Calculated properties

crystal  symmetry  functional  energy of mixing from Ge4RuP4 and Sn4RuP4 in the P1 structure [meV/atom]
Sn₂Ge₂RuP₄  P1  DFT-HSE06  38.49